Calculated properties

crystal	symmetry	system	experiment	functional	result
Ni2Cu2Al	#139	-	-	PET-OMat-S (machine-learned potential)	lowest optical phonon at the zone centre (negative if imaginary) 153.4 cm⁻¹
InSnSb	#216	-	-	DFT-LDA	lowest optical phonon at the zone centre (negative if imaginary) 72.13 cm⁻¹
BaRhZn2	#160	-	-	DFT (PBEsol)	lowest optical phonon at the zone centre (negative if imaginary) 41.66 cm⁻¹; resistivity from phonons at 300 K (in the basal plane) 31.60 μΩ cm; resistivity from phonons at 300 K (along c) 100.7 μΩ cm; electron-phonon coupling constant λ 0.454; electrons' mean free path at 300 K 5.714 nm
8H-zinc sulfide	#186	+1.6% isotropic strain within the (11-20) plane	unstrained ZnS (sphalerite, F-43m): refractive index 2.37 (at 589 nm); unstrained ZnS (zinc blende, F-43m): electronic permittivity 5.1	DFT (PBEsol)	lowest optical phonon at the zone centre (negative if imaginary) 33.00 cm⁻¹; mean electronic relative permittivity 6.097; long-wavelength refractive index (mean over directions) 2.469